First-principles data

HfZr4C5 (C2/m), neutral C vacancy (site 1 of 3), 30-atom cell, from the pure elements / r²SCAN+SOC (remark: doubtful: it includes the strain energy of another functional's geometry) / formation energy 1.11 eV
Hf3Zr3C4N2 (P-3m1), neutral C on the N site, 36-atom supercell, referenced to the pure elements / HSE06 hybrid DFT (remark: doubtful: it includes the strain energy of another functional's geometry) / formation energy 1.74 eV
PdNi7Ge2Si6 (Pm), neutral Ge-on-Ni antisite (next to 2 Ni, 2 Pd and 6 Si), 32-atom cell, from the pure elements / HSE06 hybrid DFT (remark: doubtful: it includes the strain energy of another functional's geometry) / formation energy 3.18 eV
Ba3Pt7Cu2 (R-3m), neutral missing Cu atom, 36-atom supercell, referenced to the pure elements / vdW-DF2 (remark: doubtful: it includes the strain energy of another functional's geometry) / formation energy -0.13 eV
Ti3In (Pm-3m), neutral Ti-on-In antisite, 32-atom cell, In-rich / GGA-PBEsol / formation energy 1.13 eV
Ti3Ta2Ru4Co (P4mm), neutral missing Ti atom (next to 4 Co, 4 Ru, 1 Ta and 5 Ti), 40-atom supercell, referenced to the pure elements / PET-OMat-S (machine-learned potential) / formation energy 2.47 eV
Ag3AuS2 (C2/c), neutral missing Ag atom (12-fold site), 24-atom supercell, referenced to the pure elements / DFT-LDA (remark: doubtful: it includes the strain energy of another functional's geometry) / formation energy 0.40 eV
LaTa2Ir2 (I4/mmm), neutral La on the Ta site, 25-atom supercell, referenced to the pure elements / r²SCAN+SOC (remark: doubtful: it includes the strain energy of another functional's geometry) / formation energy 1.24 eV
Ag2CuAl4 (Imm2), neutral Al vacancy (next to 5 Ag, 3 Al and 4 Cu), 35-atom cell, from the pure elements / HSE06 hybrid DFT (remark: doubtful: it includes the strain energy of another functional's geometry) / formation energy 0.68 eV
Sr8Sb5Te (I-4), neutral missing Sb atom (site 2 of 2), 28-atom supercell, referenced to the pure elements / SevenNet-l3i5 (machine-learned potential) / formation energy 1.83 eV
Mg2GdNi9 (R-3m), neutral missing Mg atom, 36-atom supercell, referenced to the pure elements / GGA-PBEsol / formation energy 2.75 eV
HgNO3I (Pnma), neutral interstitial Cu atom, 48-atom supercell, referenced to the pure elements / rVV10 / formation energy 1.06 eV